First-principles data

Crystal, Space group, Functional, Volume [Å³/atom]
NbW8, I4/mmm, PBEsol, 16
ZrSe, P6_3/mmc, PET-OMat-S (machine-learned potential), 20
Y2Sb4O8BrCl, I4/mmm, LDA, 15
La4PdPtN4, Cmmm, vdW-DF3-opt2, 18